Computed values

| Crystal | System | Functional | Remark | Result |
|---|---|---|---|---|
| otherwise H-covered Si(110) | reaction GeH3SiH3(g) → GeH3* + SiH3* (dissociative adsorption) at two bonded surface atoms (bare Si and bare Si), 1.25 nm² cell | transition-state theory on r²SCAN+rVV10 | this method missed its lab check on barriers; a lower path may exist | log10 of the reaction rate per free site (s⁻¹) from the gas phase at 1 Torr and 400 °C 0.2; log10 of the reaction rate per free site (s⁻¹) from the gas phase at 1 Torr and 600 °C 0.5; log10 of the reaction rate per free site (s⁻¹) from the gas phase at 1 Torr and 800 °C 0.7; log10 of the reaction rate per free site (s⁻¹) from the gas phase at 1 Torr and 1000 °C 0.9; lg(k/s⁻¹) for passage over the barrier from the adsorbed state at 400 °C 7.5; lg(k/s⁻¹) for passage over the barrier from the adsorbed state at 600 °C 8.6 |
| chlorine-passivated silicon (001) 2×1 surface with one buried C atom just under the reaction site | reaction H(g) + Cl* → HCl(g) (abstraction by a radical) at a surface Si atom, 2.36 nm² supercell | transition-state theory on HSE06-D3(BJ)//r²SCAN+rVV10 with a ωB97M-V cluster correction | r2SCAN+rVV10 missed its lab check on barriers | log10 of the reaction rate per free site in s⁻¹ from the gas at 1 Torr and 400 °C 1.4; log10 of the reaction rate per free site in s⁻¹ from the gas at 1 Torr and 600 °C 2.4; log10 of the reaction rate per free site in s⁻¹ from the gas at 1 Torr and 800 °C 3.1; log10 of the reaction rate per free site in s⁻¹ from the gas at 1 Torr and 1000 °C 3.5 |
| amorphous SiO2 surface with an OH density of 4.1 nm⁻² | etch step (*O)3SiF + HF(g) → (*O)2SiF2 + *OH (HF breaking the Si-O back bond), starting geometry around one Si atom: Si-F bond of 1.58 Å, Si-O bonds of 1.60, 1.61 and 1.63 Å, in a cell of 1.45 nm² | transition-state theory on rev-vdW-DF2//r²SCAN+rVV10 | r2SCAN+rVV10 missed its lab check on barriers; one patch of a glass that a learned potential made; one site of one small amorphous model; the reference surface relaxed to a lower form; the surface is metastable, as it has a lower form | log10 of the reaction rate per free site (s⁻¹) from the gas at 1 Torr and 25 °C -10.5; log10 of the reaction rate per free site (s⁻¹) from the gas at 1 Torr and 250 °C -5.0; log10 of the reaction rate per free site (s⁻¹) from the gas at 1 Torr and 600 °C -1.9; lg(k/s⁻¹) at 25 °C, reactant already adsorbed -6.9; lg(k/s⁻¹) at 250 °C, reactant already adsorbed 1.4; lg(k/s⁻¹) at 600 °C, reactant already adsorbed 5.7 |
| β-Si3N4(0001) terminated with 6.0 NH2 and 6.0 NH groups per nm² | reaction N-SiH2(NHtBu)* + NH3 → N-SiH2(NH2)* + tBuNH2 (co-reactant's ligand exchange; following N-H* + SiH2(NHtBu)2 → N-SiH2(NHtBu)* + tBuNH2; the grafted Si is bonded to one NH of the surface), 1.50 nm² supercell | transition-state theory on HSE06-D3(BJ)//r²SCAN+rVV10 | r2SCAN+rVV10 missed its lab check on barriers | log10 of the reaction rate per free site in s⁻¹ from the gas at 1 Torr and 100 °C -12.5; log10 of the reaction rate per free site in s⁻¹ from the gas at 1 Torr and 200 °C -9.5; log10 of the reaction rate per free site in s⁻¹ from the gas at 1 Torr and 300 °C -7.6; log10 of the reaction rate per free site in s⁻¹ from the gas at 1 Torr and 400 °C -6.2; common logarithm of the rate constant in s⁻¹ for the adsorbed reactant to cross the barrier at 100 °C -7.1; common logarithm of the rate constant in s⁻¹ for the adsorbed reactant to cross the barrier at 200 °C -3.2 |
| chlorine-covered silicon (001) 2×1 surface | reaction GeH2(g) + Cl* → GeH2Cl* (insertion in a surface bond) at a surface Ge atom next to Ge, 2.36 nm² supercell | transition-state theory on HSE06-D3(BJ)//r²SCAN+rVV10 | not checked against measurements; a barrierless path may exist | log10 of the reaction rate per free site in s⁻¹ from the gas at 1 Torr and 600 °C 4.1; log10 of the reaction rate per free site in s⁻¹ from the gas at 1 Torr and 800 °C 3.7; log10 of the reaction rate per free site in s⁻¹ from the gas at 1 Torr and 1000 °C 3.5; common logarithm of the rate constant in s⁻¹ for the adsorbed reactant to cross the barrier at 400 °C 11.8; common logarithm of the rate constant in s⁻¹ for the adsorbed reactant to cross the barrier at 600 °C 12.0; common logarithm of the rate constant in s⁻¹ for the adsorbed reactant to cross the barrier at 800 °C 12.0 |
| clean Si(001)-(2×1) with one Sn substituted at the closest like top-layer site that is not bonded to the reaction site | reaction Si2H6(g) → Si2H5* + H* (dissociative adsorption) at the two atoms of one dimer (bare Si and bare Si), 2.36 nm² supercell | transition-state theory on rev-vdW-DF2//r²SCAN+rVV10 | r2SCAN+rVV10 missed its lab check on barriers | log10 of the reaction rate per free site in s⁻¹ from the gas at 1 Torr and 400 °C 3.0; log10 of the reaction rate per free site in s⁻¹ from the gas at 1 Torr and 600 °C 2.6; log10 of the reaction rate per free site in s⁻¹ from the gas at 1 Torr and 800 °C 2.4; log10 of the reaction rate per free site in s⁻¹ from the gas at 1 Torr and 1000 °C 2.3; common logarithm of the rate constant in s⁻¹ for the adsorbed reactant to cross the barrier at 400 °C 9.5; common logarithm of the rate constant in s⁻¹ for the adsorbed reactant to cross the barrier at 600 °C 9.9 |
| bare amorphous HfO2 surface | etch step *HfBr + HBr(g) → *HfBr-Br + H (on 1 O) (HBr splitting its H-Br bond; once the site has reacted with 1 HBr), 1.19 nm² supercell | transition-state theory on r²SCAN+rVV10 | not checked against measurements; a barrierless path may exist; a lower path may exist; one patch of a glass that a learned potential made | log10 of the reaction rate per free site (s⁻¹) from the gas at 1 Torr and 250 °C 0.6; log10 of the reaction rate per free site (s⁻¹) from the gas at 1 Torr and 600 °C 1.1; lg(k/s⁻¹) at 25 °C, reactant already adsorbed -1.3; lg(k/s⁻¹) at 250 °C, reactant already adsorbed 4.2; lg(k/s⁻¹) at 600 °C, reactant already adsorbed 7.1 |
| H:InP(001)-2×2 | reaction Al(CH3)3(g) + H* → Al(CH3)2* + CH4(g) (exchange with a surface group; the molecule's C atom bonds to the surface group's H atom, and the rest of the molecule stays on the surface) at a surface P atom, 1.39 nm² periodic cell with one H atom on every dimer | transition-state theory on r²SCAN+rVV10 | not checked against measurements | log10 of the reaction rate per free site in s⁻¹ from the gas at 1 Torr and 400 °C 1.8; log10 of the reaction rate per free site in s⁻¹ from the gas at 1 Torr and 550 °C 1.5; log10 of the reaction rate per free site in s⁻¹ from the gas at 1 Torr and 700 °C 1.4; common logarithm of the rate constant in s⁻¹ for the adsorbed reactant to cross the barrier at 400 °C 6.5; common logarithm of the rate constant in s⁻¹ for the adsorbed reactant to cross the barrier at 550 °C 7.6; common logarithm of the rate constant in s⁻¹ for the adsorbed reactant to cross the barrier at 700 °C 8.4 |
| CoCl2(10-14) surface | ligand transfer Cl* + HCOOH → HCOO* + HCl, which hands HCOO to a top Co atom (originally bonded to 5 Cl), 1.49 nm² supercell | transition-state theory on RPBE//r²SCAN+rVV10 | r2SCAN+rVV10 missed its lab check on barriers; the products lie above the transition state | log10 of the reaction rate per free site (s⁻¹) from the gas at 1 Torr and 150 °C -9.6; log10 of the reaction rate per free site (s⁻¹) from the gas at 1 Torr and 250 °C -7.6; log10 of the reaction rate per free site (s⁻¹) from the gas at 1 Torr and 350 °C -6.2; lg(k/s⁻¹) at 150 °C, reactant already adsorbed 0.0; lg(k/s⁻¹) at 250 °C, reactant already adsorbed 2.4; lg(k/s⁻¹) at 350 °C, reactant already adsorbed 4.0 |
| otherwise adsorbate-free β2(2×4) GaAs(001) | reaction H2(g) + Cl* → H* + HCl(g) (exchange with a surface group; the molecule's H atom bonds to the surface group's Cl atom, and the rest of the molecule stays on the surface) at a surface Ga atom at the trench's edge, H on an adjacent As, 2.55 nm² surface cell | transition-state theory on ωB97M-V//r²SCAN+rVV10 | not checked against measurements | log10 of the reaction rate per free site in s⁻¹ from the gas at 1 Torr and 400 °C -7.7; log10 of the reaction rate per free site in s⁻¹ from the gas at 1 Torr and 550 °C -5.6; log10 of the reaction rate per free site in s⁻¹ from the gas at 1 Torr and 700 °C -4.1 |
| GaN(10-10) with NH2 on every surface Ga and H on every surface N, one per atom | reaction N-GaMe2* + NH3 → N-GaMe(NH2)* + CH4 (co-reactant's ligand exchange; following N-H* + GaMe3 → N-GaMe2* + CH4; the grafted Ga is bonded to one N and one NH2 of the surface), 0.99 nm² supercell | transition-state theory on RPBE//r²SCAN+rVV10 | r2SCAN+rVV10 missed its lab check on barriers | log10 of the reaction rate per free site in s⁻¹ from the gas at 1 Torr and 100 °C -22.2; log10 of the reaction rate per free site in s⁻¹ from the gas at 1 Torr and 200 °C -16.7; log10 of the reaction rate per free site in s⁻¹ from the gas at 1 Torr and 300 °C -13.1; log10 of the reaction rate per free site in s⁻¹ from the gas at 1 Torr and 400 °C -10.6 |